Calculated properties

formula & case & method & remark & quadrupole coupling C_Q of ¹⁷O [MHz] & field-gradient asymmetry η \\
\hline
amorphous In-Ga-Zn oxide (In:Ga:Zn = 2:3:1) & O atom (bonded to 1 In and 2 Ga; to 2 In and 2 Ga without the defect; 2.95 Å from the defect) at an O vacancy (charge +2; the missing O was bonded to 1 In and 2 Ga; nearest metals Ga at 1.9 Å, In at 2.0 Å, Ga at 2.2 Å, In at 2.9 Å and Ga at 3.6 Å) & r2SCAN & such values missed their lab check; a learned potential made the glass; includes a lasting rearrangement of the glass & 4.30 & 0.70 \\
a-InGaO (In:Ga = 1:5) & O atom (bonded to 3 Ga; 2.79 Å from the defect) at an O vacancy holding one H (charge -1; as H on metal; the missing O was bonded to 1 In and 2 Ga; nearest metals Ga at 1.4 Å, Ga at 1.6 Å, In at 2.4 Å, Ga at 2.8 Å and Ga at 3.4 Å) & r2SCAN & such values missed their lab check; a learned potential made the glass; metals trap two of the electrons, and in HSE06 such forms are almost never as stable as charge +1 & 5.70 & 0.22 \\